Computed values

## Nb5Pd2(100) slab (I4/mmm), 8.2 Å slab
MS-PBEl results
vacuum work function: 3.70 eV

## MnZn2N3 (Cmc21), (110) surface, 9.4 Å film
DFT-PBEsol results
remark: not the ground state
vacuum work function: 4.41 eV

## LaAuSn (F-43m), (110) surface, 12.2 Å film
DFT-PBEsol results
vacuum work function: 3.44 eV

## Mg5Cu(10-10) slab (P-62m), 18.4 Å slab
DFT (LDA) results
vacuum work function: 3.50 eV